First-principles data

crystal & system & method & remark & total ionization cross section at an incident electron energy of 12 eV [Å²] & total ionization cross section at an incident electron energy of 15 eV [Å²] & total ionization cross section at an incident electron energy of 20 eV [Å²] & total ionization cross section at an incident electron energy of 30 eV [Å²] & total ionization cross section at an incident electron energy of 50 eV [Å²] & total ionization cross section at an incident electron energy of 70 eV [Å²] \\
\hline
gaseous HfCl3(OiPr) & name: trichloro(isopropoxo)hafnium & binary-encounter-Bethe (BEB) theory on Hartree-Fock orbitals with an ωB97M-V threshold & not checked against measurements; Hartree-Fock's electronic state may differ from DFT's & 0.337 & 2.16 & 7.25 & 14.3 & 20.3 & 21.7 \\